Calculated properties

Calculations on the reaction HfCl4 → HfCl3* + Cl* on amine-functionalized monoclinic HfO2(001) bearing 3.8 bridging NH2 and 3.8 bridging OH groups per square nanometer (1.06 nm² cell, gas at 10 Pa) with transition-state theory on rev-vdW-DF2//r2SCAN+rVV10 (remark: this method missed its lab check on sticking probabilities; a lower path may exist; the product can fall back, so it assumes a further step that takes 1 s; the slab has a lower form; with estimated vibrations) yield a lg(r_net / s⁻¹) per site, competing pathways excluded, T = 150 °C of -6.8, a lg(r_net / s⁻¹) per site, competing pathways excluded, T = 250 °C of -5.3, a lg(r_net / s⁻¹) per site, competing pathways excluded, T = 350 °C of -4.5 and a lg(r_net / s⁻¹) per site, competing pathways excluded, T = 450 °C of -4.6.